| formula | symmetry | case | method | remark | result |
|---|---|---|---|---|---|
| (101)-oriented alpha-cristobalite SiO₂ with 4.9 Q3 Si-OH surface sites per nm² | - | band of the O-H stretch of weakly hydrogen-bonded OH bonded to Si and Zn (one mode per cell) at the reacting site after the step Zn-O-H* + Hf(NMe2)4 → Zn-O-Hf(NMe2)3* + HNMe2 (earlier: ZnMe2 binds at O-H and loses Me as CH4, then H2O replaces the grafted group's Me with OH, releasing CH4), 1.6 nm² cell | rev-vdW-DF2 | not checked against measurements; the product may have lower forms | infrared intensity per cell for polarization perpendicular to the surface 4.7 km/mol |
| HfO₂ | Pca2₁, no. 29 | Y_Hf-C_O pair, charge +1, at a 3-fold site of O, C1 symmetry, local vibrational mode: the only one | HSE06 at r2SCAN's lattice | its lab check passed, but had no case like this | harm. freq. 976 cm^-1 |
| c-Si | - | Cl_Si, charge 0, spin 1/2, about C1 symmetry, nucleus: Si with 4 Si at 2.35 to 2.36 Å, 6.82 Å from the atom with the most spin | HSE06 hybrid DFT | may be spin-contaminated | net unpaired spin inside the atomic Voronoi polyhedron 0.035 electrons; atomic s spin population ρ_s (PAW sphere) 0.005 electrons; p-orbital spin population in the atom's PAW sphere 0.006 electrons; d-orbital spin population in the atom's PAW sphere 0.002 electrons |